First-principles data

| Compound | Space group | Method | Result |
|---|---|---|---|
| triclinic Cd8S2Te3Se3 | No. 1 | Stillinger-Weber (force field) | volume 29.1 Å³/atom |
| Ti2N | Cmcm | PBEsol | bulk modulus 176 GPa |